Compound  Symmetry  Functional  Remark  Alloy formation enthalpy from the I4/mcm parent compounds BaPbO3 and SrPbO3 [meV per atom]
BaSrPb2O6  #121  PBEsol  doubtful: the cell and its end members may not have kept one structure  0.602